Relaxed structures from a DFT study of an ordered monolayer of the thiol C10H5F17S (R-SH → RS* + ½ H2, R = 1H,1H,2H,2H-perfluorodecyl) on bare Rh(111)

They can include metastable forms, forms that only their symmetry keeps from distorting, and reference structures, such as a clean host or a free molecule. Many lattices were held, and may come from another functional. Learned potentials proposed many of the starting structures, and made any amorphous part.

A slab (20 C, 34 F, 8 H, 40 Rh and 2 S atoms), relaxed in rev-vdW-DF2 with the first 20 atoms held:
104
Lattice="-9.3749 6.9591 0 -2.6785 -4.6394 0 0 0 42" pbc="T T F"
Rh -2.678 -3.093 1
Rh -6.696 -0.773 1
Rh -4.018 -0.773 1
Rh -1.339 -0.773 1
Rh -10.714 1.546 1
Rh -8.036 1.546 1
Rh -5.357 1.546 1
Rh -2.678 1.546 1
Rh -9.375 3.866 1
Rh -6.696 3.866 1
Rh -5.357 -1.546 3.187
Rh -2.679 -1.546 3.187
Rh -9.375 0.773 3.187
Rh -6.696 0.773 3.187
Rh -4.018 0.773 3.187
Rh -1.339 0.773 3.187
Rh -10.714 3.093 3.187
Rh -8.036 3.093 3.187
Rh -5.357 3.093 3.187
Rh -9.375 5.413 3.187
Rh -2.677 -4.634 5.353
Rh -4.019 -2.322 5.362
Rh -1.343 -2.32 5.366
Rh -8.03 -0.007 5.356
Rh -5.36 -0.009 5.366
Rh -2.684 0.003 5.359
Rh -9.373 2.309 5.365
Rh -6.697 2.316 5.365
Rh -4.02 2.315 5.391
Rh -8.034 4.633 5.355
Rh -1.325 -0.806 7.505
Rh -4.013 -0.748 7.531
Rh -10.715 1.533 7.514
Rh -5.327 1.547 7.514
Rh -9.373 3.851 7.524
Rh -6.735 3.855 7.54
Rh -2.656 -3.092 7.603
Rh -6.698 -0.775 7.617
Rh -2.68 1.543 7.63
Rh -8.051 1.554 7.606
S -7.642 0.258 9.438
S -3.978 -3.018 9.465
H -1.174 -0.841 9.757
H -5.595 1.506 9.968
C -1.087 0.045 10.425
H -10.97 2.506 10.363
C -6.389 1.027 10.572
H -5.292 -0.824 10.887
H -1.916 0.016 11.146
H -6.933 1.804 11.133
C -11.78 2.42 11.111
F -8.352 4.783 11.16
C -5.836 -0.067 11.479
H -2.353 -3.651 11.763
F -3.806 1.121 11.893
C -8.823 5.817 11.947
H -6.654 -0.579 12.015
C -4.891 0.511 12.514
F -9.35 2.026 12.485
F -9.978 5.355 12.551
F -3.704 -1.526 12.751
C -10.466 1.479 13.075
F -5.519 1.49 13.247
F -6.544 4.107 13.153
C -4.352 -0.572 13.502
F -11.038 2.427 13.877
F -2.266 0.455 14.025
C -7.317 4.909 13.951
F -5.447 -1.15 14.086
F -8.409 4.2 14.362
C -3.374 -0.078 14.628
F -7.981 1.214 14.811
F -2.21 -2.132 14.897
C -9.162 0.662 15.227
F -3.999 0.896 15.346
F -5.701 3.052 15.447
C -2.901 -1.206 15.618
F -9.856 1.585 15.949
F -4.007 -1.798 16.159
C -6.167 4.097 16.184
F -0.881 -0.107 16.29
F -6.545 -0.185 16.708
C -1.995 -0.708 16.806
F -7.327 3.721 16.801
F -10.244 4.157 17.041
C -7.78 -0.209 17.292
F -2.701 0.205 17.532
C -1.525 -1.856 17.772
F -8.041 1.022 17.818
F -5.12 2.128 17.945
F -2.627 -2.425 18.345
F -8.74 5.923 18.379
C -5.084 3.392 18.464
F -5.391 -1.548 18.751
C -9.939 5.565 18.922
F -6.186 3.587 19.243
C -6.511 -1.163 19.398
F -9.263 3.305 19.434
F -1.093 -0.317 19.572
F -6.344 0.098 19.856
C -9.661 4.464 20.005
F -4.026 2.65 20.45
F -10.764 4.23 20.748
F -8.677 4.908 20.819

A slab (20 C, 34 F, 8 H, 40 Rh and 2 S atoms), relaxed in rev-vdW-DF2 with the first 20 atoms held:
104
Lattice="0 -9.2788 0 6.6964 -2.3197 0 0 0 42" pbc="T T F"
Rh 4.018 -10.052 1
Rh 0 -7.732 1
Rh 2.679 -7.732 1
Rh 5.357 -7.732 1
Rh 1.339 -5.413 1
Rh 4.018 -5.413 1
Rh 0 -3.093 1
Rh 2.679 -3.093 1
Rh 5.357 -3.093 1
Rh 1.339 -0.773 1
Rh 5.357 -10.825 3.187
Rh 1.339 -8.505 3.187
Rh 4.018 -8.505 3.187
Rh 0 -6.186 3.187
Rh 2.679 -6.186 3.187
Rh 5.357 -6.186 3.187
Rh 1.339 -3.866 3.187
Rh 4.018 -3.866 3.187
Rh 0 -1.546 3.187
Rh 2.679 -1.546 3.187
Rh 1.341 -6.959 5.348
Rh 4.018 -6.962 5.347
Rh 2.666 -9.282 5.372
Rh 5.357 -9.283 5.35
Rh 0.008 -4.636 5.365
Rh 2.684 -4.642 5.356
Rh 5.356 -4.638 5.37
Rh 1.34 -2.317 5.364
Rh 4.022 -2.326 5.364
Rh 0.002 -0.012 5.358
Rh 3.997 -10.047 7.521
Rh 6.676 -10.026 7.508
Rh 2.696 -7.777 7.54
Rh 5.386 -7.745 7.523
Rh 6.692 -5.432 7.514
Rh 2.694 -3.057 7.524
Rh 1.334 -5.387 7.611
Rh 4.043 -5.42 7.564
Rh 5.345 -3.065 7.632
Rh 1.328 -0.759 7.675
S 2.719 -5.995 9.323
S 6.624 -3.072 9.522
H 0.084 -7.557 9.755
H 3.429 -3.821 10.114
C 6.603 -10.728 10.449
H 4.44 -10.447 10.516
H 0.917 -4.082 10.542
C 2.997 -4.699 10.621
H 0.772 -8.475 11.128
C 5.291 -10.533 11.216
F 5.412 -8.14 11.254
H 3.734 -5.129 11.317
C 1.669 -4.391 11.29
F 2.143 -2.085 11.615
H 1.285 -5.274 11.824
H 5.104 -2.109 11.886
C 5.344 -9.262 12.064
F 3.027 -8.803 12.246
F 6.244 -5.109 12.337
C 1.856 -3.264 12.279
F 6.493 -9.266 12.833
C 4.119 -9.075 13.031
F 2.926 -3.536 13.106
C 0.607 -3.05 13.173
F 4.409 -6.755 13.499
F 0.861 -0.729 13.593
F 3.93 -10.267 13.676
F 0.396 -4.237 13.819
C 4.227 -7.955 14.135
C 0.695 -1.921 14.248
F 1.919 -7.396 14.307
F 5.058 -3.888 14.374
F 5.304 -8.239 14.916
F 1.777 -2.175 15.031
C 2.972 -7.794 15.077
C 6.136 -4.122 15.173
F 6.332 -11.071 15.606
F 2.695 -9.007 15.635
F 3.222 -5.508 15.689
F 5.983 -5.31 15.827
C 3.134 -6.749 16.252
C 6.211 -2.988 16.253
F 3.837 -2.832 16.445
F 0.779 -6.565 16.619
F 4.273 -7.023 16.947
F 0.614 -0.89 17.025
C 4.965 -2.913 17.203
C 1.953 -6.735 17.292
F 4.814 -9.83 17.466
F 1.983 -4.397 17.774
F 1.944 -7.936 17.942
F 4.94 -4.06 17.945
C 4.955 -10.978 18.188
C 2.039 -5.616 18.385
F 2.599 -1.738 18.676
F 6.137 -10.943 18.869
F 6.377 -7.88 18.902
F 3.217 -5.74 19.06
C 3.814 -1.706 19.26
C 0.905 -5.624 19.468
F 3.915 -9.846 19.984
F 3.932 -2.759 20.096
F 0.982 -6.723 20.244
F 1.073 -4.532 20.25

A slab (20 C, 34 F, 8 H, 40 Rh and 2 S atoms), relaxed in rev-vdW-DF2 with the first 20 atoms held:
104
Lattice="-9.3749 6.9591 0 -2.6785 -4.6394 0 0 0 42" pbc="T T F"
Rh -2.678 -3.093 1
Rh -6.696 -0.773 1
Rh -4.018 -0.773 1
Rh -1.339 -0.773 1
Rh -10.714 1.546 1
Rh -8.036 1.546 1
Rh -5.357 1.546 1
Rh -2.678 1.546 1
Rh -9.375 3.866 1
Rh -6.696 3.866 1
Rh -5.357 -1.546 3.187
Rh -2.679 -1.546 3.187
Rh -9.375 0.773 3.187
Rh -6.696 0.773 3.187
Rh -4.018 0.773 3.187
Rh -1.339 0.773 3.187
Rh -10.714 3.093 3.187
Rh -8.036 3.093 3.187
Rh -5.357 3.093 3.187
Rh -9.375 5.413 3.187
Rh -8.039 -0.003 5.345
Rh -6.704 2.317 5.346
Rh -4.014 2.315 5.346
Rh -4.013 -2.326 5.353
Rh -5.347 -0.006 5.369
Rh -2.673 -0.013 5.364
Rh -0.007 -0.002 5.374
Rh -9.39 2.322 5.369
Rh -10.71 4.634 5.37
Rh -8.05 4.647 5.398
Rh -2.695 -3.106 7.505
Rh -6.69 -0.781 7.526
Rh -7.996 1.522 7.505
Rh -5.358 1.555 7.518
Rh -2.696 1.578 7.511
Rh -6.672 3.845 7.512
Rh -4.034 -0.759 7.614
Rh -1.343 -0.757 7.619
Rh -10.719 1.529 7.633
Rh -9.329 3.838 7.652
S -2.7 -0.965 9.456
S -10.08 2.722 9.509
H -8.306 1.006 9.632
H -2.99 1.444 9.88
C -8.908 1.573 10.378
C -2.8 0.559 10.521
H -3.343 -3.672 10.7
H -9.596 0.85 10.846
H -7.224 2.846 10.949
H -3.69 0.404 11.153
F -6.456 0.369 11.275
C -1.542 0.804 11.348
C -7.985 2.201 11.422
F -10.006 5.572 11.624
H -4.375 -2.914 11.936
C -7.278 1.062 12.152
H -8.549 2.799 12.155
C -1.206 -0.326 12.304
F -8.22 0.158 12.605
F -11.055 2.684 12.831
F -2.345 -0.815 12.921
F -5.255 2.069 12.889
C -0.214 0.101 13.429
C -6.399 1.488 13.377
F -5.309 -0.614 13.598
F -3.357 -3.387 14
F -9.21 4.775 14.025
F -7.096 2.426 14.089
C -5.977 0.321 14.344
C -9.368 6.017 14.572
F -9.697 1.127 14.838
F -7.101 -0.247 14.866
F -3.87 1.209 15.086
F -1.106 -0.942 15.361
C -10.783 1.68 15.458
F -10.607 3.029 15.535
C -5.07 0.753 15.558
F -4.189 -1.432 15.911
F -5.708 1.765 16.213
C -4.779 -0.403 16.586
F -8.843 4.574 16.92
C -8.197 5.773 16.926
F -5.961 -0.837 17.118
F -8.633 1.931 17.225
F -6.283 4.377 17.161
F -2.572 0.158 17.317
C -9.473 0.923 17.602
F -11.6 2.027 17.659
C -3.845 0.003 17.785
F -4.266 1.189 18.312
F -3.721 -2.312 18.414
C -3.825 -1.057 18.944
C -9.531 0.896 19.164
F -1.477 -1.257 19.415
F -7.15 1.037 19.375
F -4.991 -0.968 19.644
F -9.746 2.164 19.619
F -5.384 3.685 19.622
F -7.887 4.734 19.56
C -8.228 0.366 19.845
C -2.651 -0.881 19.963
F -2.557 0.406 20.369
F -2.89 -1.661 21.041
F -8.318 0.569 21.178

A slab (10 C, 17 F, 4 H, 24 Rh and 1 S atoms), relaxed in rev-vdW-DF2 with the first 12 atoms held:
56
Lattice="-6.6964 2.3197 0 -2.6785 -4.6394 0 0 0 42" pbc="T T F"
Rh -5.357 -3.093 1
Rh -2.679 -3.093 1
Rh -6.696 -0.773 1
Rh -4.018 -0.773 1
Rh -1.339 -0.773 1
Rh -5.357 1.546 1
Rh -4.018 -3.866 3.187
Rh -8.036 -1.547 3.187
Rh -5.357 -1.547 3.187
Rh -2.679 -1.547 3.187
Rh -6.696 0.773 3.187
Rh -4.018 0.773 3.187
Rh -6.686 -2.321 5.377
Rh -4.015 -2.316 5.359
Rh -1.34 -2.316 5.371
Rh -5.348 0.003 5.357
Rh -2.669 0.004 5.359
Rh -6.693 2.319 5.358
Rh -2.648 -3.09 7.499
Rh -6.687 -0.771 7.528
Rh -4.048 -0.779 7.526
Rh -5.35 1.542 7.521
Rh -5.361 -3.084 7.619
Rh -1.337 -0.791 7.608
S -2.116 0.317 9.46
H -2.626 -3.168 9.795
H -6.412 1.321 10.354
C -3.35 -3.697 10.452
F -7.163 -1.792 11.138
C -6.734 2.049 11.122
H -3.759 -2.973 11.174
H -0.77 -0.773 11.775
C -8.193 -2.233 11.949
F -4.724 0.17 11.896
F -8.472 -1.203 12.828
C -5.018 1.179 12.78
F -5.417 -2.766 12.966
F -2.753 -0.735 13.484
F -6.071 0.78 13.561
C -6.461 -3.242 13.716
C -3.29 0.084 14.441
F -6.791 -2.303 14.645
F -3.795 -3.755 14.967
F -4.359 -0.547 15.008
F -1.432 -1.958 15.405
C -2.208 0.314 15.558
C -1.767 -0.998 16.313
F -5.387 -3.468 16.492
F -6.152 1.898 16.565
F -2.83 -1.441 17.05
F -6.458 -0.757 17.254
C -0.552 -0.804 17.283
C -6.831 0.238 18.088
F -0.851 0.171 18.189
F -7.837 -0.2 18.875
F -5.777 0.563 18.872

A slab (10 C, 17 F, 4 H, 24 Rh and 1 S atoms), relaxed in rev-vdW-DF2 with the first 12 atoms held:
56
Lattice="-6.6964 2.3197 0 -2.6785 -4.6394 0 0 0 42" pbc="T T F"
Rh -5.357 -3.093 1
Rh -2.679 -3.093 1
Rh -6.696 -0.773 1
Rh -4.018 -0.773 1
Rh -1.339 -0.773 1
Rh -5.357 1.546 1
Rh -4.018 -3.866 3.187
Rh -8.036 -1.547 3.187
Rh -5.357 -1.547 3.187
Rh -2.679 -1.547 3.187
Rh -6.696 0.773 3.187
Rh -4.018 0.773 3.187
Rh -6.691 -2.32 5.342
Rh -4.016 -2.319 5.364
Rh -8.024 -0.007 5.363
Rh -5.356 0.005 5.377
Rh -2.677 0.007 5.372
Rh -6.681 2.312 5.369
Rh -2.686 -3.083 7.519
Rh -3.984 -0.794 7.513
Rh -1.34 -0.787 7.53
Rh -5.303 -3.131 7.593
Rh -6.699 -0.748 7.585
Rh -5.4 1.524 7.602
S -6.691 -2.32 9.186
H -7.206 -0.781 10.937
C -6.785 -1.796 10.97
H -4.63 -1.425 10.978
F -2.017 0.605 11.154
H -7.506 -2.471 11.453
C -5.422 -1.797 11.653
C -5.014 -3.167 12.174
F -2.733 -2.57 12.438
H -5.467 -1.114 12.517
F -3.387 0.894 12.871
F -6.957 1.671 12.852
C -3.794 -3.079 13.148
C -0.659 0.224 13.833
F -4.123 -2.185 14.131
F -7.744 -1.526 14.141
F -1.721 -0.315 14.494
F -5.498 0.413 14.753
C -8.842 -1.931 14.852
C -5.802 1.399 15.65
F -2.459 -3.286 15.761
F -6.196 -2.594 15.962
F -6.893 1.014 16.374
F -3.739 -0.657 16.455
C -4.598 1.569 16.649
C -4.159 0.253 17.379
F -7.634 -2.159 17.6
F -4.57 -3.699 17.812
F -5.226 -0.265 18.058
C -2.993 0.432 18.41
F -2.687 -0.786 18.913
F -6.035 -3.397 19.424

A slab (10 C, 17 F, 4 H, 24 Rh and 1 S atoms), relaxed in rev-vdW-DF2 with the first 12 atoms held:
56
Lattice="-6.6964 2.3197 0 -2.6785 -4.6394 0 0 0 42" pbc="T T F"
Rh -5.357 -3.093 1
Rh -2.679 -3.093 1
Rh -6.696 -0.773 1
Rh -4.018 -0.773 1
Rh -1.339 -0.773 1
Rh -5.357 1.546 1
Rh -4.018 -3.866 3.187
Rh -8.036 -1.547 3.187
Rh -5.357 -1.547 3.187
Rh -2.679 -1.547 3.187
Rh -6.696 0.773 3.187
Rh -4.018 0.773 3.187
Rh -6.692 2.318 5.344
Rh -6.696 -2.314 5.363
Rh -4.005 -2.325 5.371
Rh -1.345 -2.314 5.38
Rh -5.355 0.008 5.364
Rh -2.666 -0.002 5.362
Rh -5.371 -3.081 7.517
Rh -6.665 -0.791 7.505
Rh -4.016 -0.776 7.527
Rh -2.683 -3.043 7.609
Rh -1.367 -0.776 7.593
Rh -5.31 1.517 7.592
S -6.68 2.288 9.203
H -7.704 -0.046 10.221
F -4.9 -0.017 10.831
F -6.255 -1.784 10.996
C -0.307 -0.468 10.991
C -7.26 0.356 11.153
H -1.202 0.115 11.25
C -6.035 -0.495 11.452
H -8.818 -2.421 11.563
H -1.302 -2.135 11.955
F -4.121 -2.356 12.479
C -5.72 -0.618 12.972
F -3.361 -0.383 13.143
C -4.351 -1.306 13.33
F -6.754 -1.315 13.541
F -5.707 0.638 13.526
F -2.766 -3.665 14.496
C -4.282 -1.861 14.796
F -5.232 -2.832 14.928
F -1.89 -1.66 14.888
C -2.914 -2.505 15.207
F -4.552 -0.83 15.654
F -7.28 -1.278 16.368
C -2.813 -2.829 16.746
F -6.183 1.833 16.7
C -8.41 -1.575 17.075
F -4.01 -3.299 17.201
F -2.52 -1.67 17.405
C -8.006 -1.659 18.582
F -7.191 -2.724 18.751
F -7.344 -0.547 18.969
F -2.404 -4.136 19.359

A slab (10 C, 17 F, 4 H, 28 Rh and 1 S atoms), relaxed in rev-vdW-DF2 with the first 14 atoms held:
60
Lattice="-1.3393 6.9591 0 -5.3571 -4.6394 0 0 0 42" pbc="T T F"
Rh -5.357 -3.093 1
Rh -4.018 -0.773 1
Rh -1.339 -0.773 1
Rh -5.357 1.546 1
Rh -2.679 1.546 1
Rh -4.018 3.866 1
Rh -1.339 3.866 1
Rh -5.357 -1.546 3.187
Rh -2.679 -1.546 3.187
Rh -4.018 0.773 3.187
Rh -1.339 0.773 3.187
Rh -5.357 3.093 3.187
Rh -2.679 3.093 3.187
Rh -1.339 5.413 3.187
Rh -4.02 -2.325 5.351
Rh -5.354 0.002 5.36
Rh -2.671 -0.007 5.366
Rh -6.694 2.311 5.351
Rh -4.021 2.311 5.366
Rh -1.342 2.32 5.352
Rh -2.683 4.644 5.357
Rh -5.359 -3.06 7.529
Rh -4.003 -0.789 7.525
Rh -2.696 1.547 7.525
Rh -1.347 3.833 7.501
Rh -4.021 3.861 7.525
Rh -1.353 -0.77 7.626
Rh -5.343 1.542 7.619
S -1.324 6.393 9.456
H -4.742 -0.516 9.96
H -1.912 4.084 10.014
C -1.341 4.876 10.531
C -5.287 -0.224 10.881
F -3.386 -2.5 11.007
F -0.752 2.205 11.239
H -4.712 0.573 11.378
H -1.9 5.187 11.429
C -5.353 -1.425 11.804
C -3.958 -2.024 12.161
F -3.394 2.59 12.476
F -3.178 -0.998 12.629
F -6.07 2.753 12.729
F -5.972 -1.066 12.987
C -3.971 -3.18 13.225
C -3.898 3.198 13.594
F -1.95 1.018 14.04
F -3.08 4.228 13.954
F -4.547 -2.711 14.366
F -4.752 1.132 14.411
C -3.924 2.156 14.773
C -2.525 1.555 15.156
F -1.738 2.568 15.623
F -1.896 6.27 15.633
F -3.321 -0.617 15.784
F -4.421 2.769 15.885
C -2.588 0.435 16.253
C -1.2 -0.139 16.688
F -0.42 0.82 17.229
F -3.191 0.932 17.372
F -1.409 -1.103 17.612

A slab (10 C, 17 F, 4 H, 28 Rh and 1 S atoms), relaxed in rev-vdW-DF2 with the first 14 atoms held:
60
Lattice="-1.3393 6.9591 0 -5.3571 -4.6394 0 0 0 42" pbc="T T F"
Rh -5.357 -3.093 1
Rh -4.018 -0.773 1
Rh -1.339 -0.773 1
Rh -5.357 1.546 1
Rh -2.679 1.546 1
Rh -4.018 3.866 1
Rh -1.339 3.866 1
Rh -5.357 -1.546 3.187
Rh -2.679 -1.546 3.187
Rh -4.018 0.773 3.187
Rh -1.339 0.773 3.187
Rh -5.357 3.093 3.187
Rh -2.679 3.093 3.187
Rh -1.339 5.413 3.187
Rh -4.016 2.317 5.336
Rh -4.011 -2.321 5.369
Rh -5.362 0.006 5.361
Rh -2.677 0.005 5.361
Rh -6.694 2.316 5.361
Rh -1.34 2.314 5.357
Rh -2.687 4.637 5.367
Rh -5.386 -3.081 7.523
Rh -4.026 -0.791 7.514
Rh -1.339 -0.771 7.532
Rh -1.327 3.871 7.522
Rh -5.401 1.536 7.596
Rh -2.652 1.532 7.598
Rh -4.021 3.914 7.595
S -4.027 2.221 9.245
H -4.323 -0.598 9.993
H -5.715 0.182 10.794
C -4.627 0.016 10.867
C -3.876 1.34 10.883
H -2.795 1.21 11.037
F -4.952 -2.871 11.199
H -4.276 2.039 11.632
F -2.983 -1.165 12.108
C -4.311 -0.775 12.119
C -5.179 -2.063 12.287
F -1.139 2.957 12.265
F -1.571 6.586 12.759
F -4.497 0.009 13.241
F -4.94 3.638 13.541
C -4.902 -2.892 13.591
C -0.459 0.488 13.799
F -1.763 0.886 13.772
F -2.206 4.554 14.328
F -5.061 -2.073 14.668
F -5.584 1.697 15.214
C -1.542 6.695 15.16
F -2.39 -1.182 15.392
C -2.415 5.408 15.373
F -2.889 2.488 15.93
F -0.475 0.597 16.183
F -0.812 4.202 16.682
C -2.106 4.632 16.7
C -3.004 3.373 16.945
F -4.302 3.723 17.08
F -2.283 5.466 17.766
F -2.597 2.775 18.086

A slab (10 C, 17 F, 4 H, 28 Rh and 1 S atoms), relaxed in rev-vdW-DF2 with the first 14 atoms held:
60
Lattice="-1.3393 6.9591 0 -5.3571 -4.6394 0 0 0 42" pbc="T T F"
Rh -5.357 -3.093 1
Rh -4.018 -0.773 1
Rh -1.339 -0.773 1
Rh -5.357 1.546 1
Rh -2.679 1.546 1
Rh -4.018 3.866 1
Rh -1.339 3.866 1
Rh -5.357 -1.546 3.187
Rh -2.679 -1.546 3.187
Rh -4.018 0.773 3.187
Rh -1.339 0.773 3.187
Rh -5.357 3.093 3.187
Rh -2.679 3.093 3.187
Rh -1.339 5.413 3.187
Rh -5.357 -0.002 5.334
Rh -4.017 -2.313 5.371
Rh -2.682 -0.009 5.365
Rh -6.694 2.32 5.354
Rh -4.021 2.316 5.359
Rh -1.344 2.323 5.371
Rh -2.671 4.631 5.367
Rh -5.358 -3.121 7.526
Rh -1.354 -0.762 7.526
Rh -2.659 1.552 7.523
Rh -4.028 3.859 7.531
Rh -3.975 -0.802 7.61
Rh -5.361 1.571 7.573
Rh -1.39 3.841 7.611
S -5.359 0.019 9.213
H -4.724 2.658 10.116
C -5.403 0.76 10.919
H -3.457 1.75 10.986
C -4.529 2.009 10.991
H -1.11 5.63 11.076
F -2.862 -2.064 11.326
H -5.087 -0.033 11.613
F -4.84 -3.76 12.217
C -4.853 2.798 12.242
F -2.668 3.704 12.405
C -3.985 4.086 12.415
F -2.254 0.09 12.902
F -4.687 2.01 13.364
F -4.232 -1.601 13.645
C -2.936 -2.039 13.714
C -2.018 -0.783 13.93
F -2.052 5.783 13.888
F -1.653 2.113 14.479
F -4.136 4.104 14.795
C -2.261 -0.049 15.305
F -3.582 0.279 15.393
F -5.447 -3.729 15.504
C -1.412 1.255 15.512
F -0.909 4.156 16.095
F -1.947 -0.915 16.311
C -1.716 2.017 16.849
F -3.009 2.452 16.832
C -0.812 3.268 17.108
F -4.875 -1.731 17.258
F -1.545 1.172 17.907
F -1.229 3.864 18.247
